Calculated properties

Calculations on lithium in an interstitial position adjacent to substitutional copper on the zinc site in zincite (ZnO) (charge +1, spin 1/2, about C1 symmetry, nucleus: Li with 3 O at 1.87 to 1.97 Å, 1 Cu at 2.41 Å and 5 Zn at 2.41 to 2.54 Å, part of the defect, 2.41 Å from the atom with the most spin) with DD-PBE0 on HSE06 geometries yield a ⁷Li isotropic hyperfine coupling constant of -1.02 MHz, an anisotropic ⁷Li hyperfine constant b (A∥ = a + 2b) of 1.63 MHz, an e²qQ/h for ⁷Li of -0.16 MHz and a site spin magnetisation (Voronoi-cell integration) of -0.003 electrons.